{"compound": "In3P2As", "space_group": "P3m1", "system": "neutral missing As atom, calculated in a cell of 24 atoms", "method": "PBEsol", "remark": "doubtful: the moment doesn't fit the electron count, so bands are partly filled on this k-mesh", "net μ_spin per cell [μ_B]": 0.555, "largest atomic spin magnetic moment [μ_B]": 0.031}
{"compound": "Ni3CuAuAg3Sn4", "space_group": "P2/m", "method": "PBE", "formation energy from the elements [eV atom⁻¹]": -0.01}